Calculated properties

At the HSE06+SOC level, conduction electrons in Ti2TeSe6 (C2/m) shows a max. power factor/τ (Seebeck magnitude ≥ 100 μV/K, T = 300 K) of 22 ×10¹⁰ W/(m K² s).
According to HSE06+SOC, electrons in BaHfSi3O9 (P-6c2) has a max. power factor/τ (Seebeck magnitude ≥ 100 μV/K, T = 300 K) of 3.2 ×10¹⁰ W/(m K² s) and a max. power factor/τ (Seebeck magnitude ≥ 100 μV/K, T = 600 K) of 17 ×10¹⁰ W/(m K² s).
At the HSE06+SOC level, conduction electrons in magnesium iodate (P2_1) shows a peak thermoelectric power factor per relaxation time at 300 K of 12 ×10¹⁰ W/(m K² s), a peak thermoelectric power factor per relaxation time at 600 K of 23 ×10¹⁰ W/(m K² s) and a peak thermoelectric power factor per relaxation time at 900 K of 29 ×10¹⁰ W/(m K² s).
At the r2SCAN+SOC level, conduction electrons in BaLa2O4 (Pnma) shows a peak thermoelectric power factor per relaxation time at 300 K of 4.3 ×10¹⁰ W/(m K² s), a peak thermoelectric power factor per relaxation time at 600 K of 11 ×10¹⁰ W/(m K² s) and a peak thermoelectric power factor per relaxation time at 900 K of 17 ×10¹⁰ W/(m K² s).